{"compound": "Sr3Zr2RuO9", "space_group": "P4/mmm", "method": "GGA-PBEsol", "magnetic moment [μB per atom]": 0.12}
{"compound": "iron(III) niobate (FeNbO4)", "space_group": "Cmmm", "method": "GGA-PBEsol", "remark": "not the ground state", "magnetic moment [μB per atom]": 0.81}
{"compound": "sodium chromium vanadium oxide (NaCrVO4)", "space_group": "Pnma", "method": "r²SCAN", "magnetic moment [μB per atom]": 0.57}
{"compound": "intermetallic Fe2RuPd2Ni3", "space_group": "Pmm2", "system": "(010) plane strained biaxially by +1.5%, remaining dimensions unchanged", "method": "PW91", "magnetic moment [μB per atom]": 1.24}
{"compound": "MnPtNi6", "space_group": "Fm-3m", "system": "+2.4% biaxial strain in the (111) plane, other dimensions held", "method": "GGA-PBEsol", "magnetic moment [μB per atom]": 0.98}
{"compound": "tin copper hafnium oxide (SnCu3Hf4O12)", "space_group": "Im-3", "method": "GGA-PBEsol", "magnetic moment [μB per atom]": 0.15}
{"compound": "intermetallic FePd2PtNi4", "space_group": "P4mm", "system": "under uniaxial strain of +1.5% in the [001] direction", "method": "r²SCAN", "magnetic moment [μB per atom]": 0.89}
{"compound": "yttrium vanadium oxide (YVO3)", "space_group": "Pm-3m", "method": "GGA-PBE", "remark": "not the ground state", "magnetic moment [μB per atom]": 0.22}